Simulation summary

When Lu(OH)2Cl in P21/m is calculated with r2SCAN+rVV10, the Lu a-axis RMS displacement at 298 K is 0.072 Å, the root mean square displacement (RMSD) of Lu along the crystallographic b axis at 298 K is 0.064 Å, the rms displacement of Lu along c at 298 K is 0.088 Å, the O a-axis RMS displacement at 298 K is 0.081 Å, the root mean square displacement (RMSD) of O along the crystallographic b axis at 298 K is 0.086 Å and the rms displacement of O along c at 298 K is 0.088 Å.
We ran HSE06 + spin-orbit coupling on hole carriers in ordered ZnGe0.5Si0.5N2 in #121 and found that its 900 K Seebeck coefficient when doped to 1e+18 carriers per cubic centimeter is 802 μV/K, its 900 K Seebeck coefficient when doped to 1e+19 carriers per cubic centimeter is 603 μV/K, its 900 K Seebeck coefficient when doped to 1e+20 carriers per cubic centimeter is 406 μV/K and its 900 K Seebeck coefficient when doped to 1e+21 carriers per cubic centimeter is 214 μV/K.
When SrAu2SiSe4 in I222 is calculated with r2SCAN (remark: signs depend on the cell's orientation), the SHG coefficient d14 is -10.0 pm/V.
We ran r2SCAN+U on CaFeO2Cl in #12 and found that its Ca root mean square displacement (1D RMSD) at 0 K is 0.050 Å, its Fe root mean square displacement (1D RMSD) at 0 K is 0.040 Å, its O root mean square displacement (1D RMSD) at 0 K is 0.056 Å and its Cl root mean square displacement (1D RMSD) at 0 K is 0.060 Å.